Q: What does DFT (r2SCAN) give for SrAsH (P2₁/m)?
A: The energy spacing of the two uppermost valence bands is 0.00 eV.

Task: estimate the hybrid DFT (HSE06) result for CaMn₃Sn₄O₁₂ (Im-3).
Answer: calculated smallest direct gap 1.86 eV and calculated energy gap including spin-orbit interaction 1.83 eV